## cubic LaBi3Al4O12 (Im-3m, #229)
TPSS results
remark: doubtful: it includes the strain energy of another functional's geometry
energy of mixing from LaAlO3 and BiAlO3 in the Pm-3m structure: -2.202 meV/atom

## tetragonal LaBiAl2O6 (P4/mmm, #123)
MACE-MPA-0 (machine-learned potential) results
energy of mixing from LaAlO3 and BiAlO3 in the Pm-3m structure: 3.174 meV/atom

## La3BiAl4O12 (Im-3m)
GGA-PBEsol results
remark: doubtful: the cell and its end members may not have kept one structure
energy of mixing from LaAlO3 and BiAlO3 in the Pm-3m structure: -2.532 meV/atom